Calculated properties

two-atom system of uncharged Ar and W in free space, lowest-lying state found, unrestricted orbitals by scalar-relativistic r2SCAN => S² expectation value at an internuclear distance of 1.3 Å 6.02, S² expectation value at an internuclear distance of 1.4 Å 6.03, S² expectation value at an internuclear distance of 1.5 Å 6.03, S² expectation value at an internuclear distance of 1.6 Å 6.03, S² expectation value at an internuclear distance of 1.8 Å 6.04, S² expectation value at an internuclear distance of 2 Å 6.04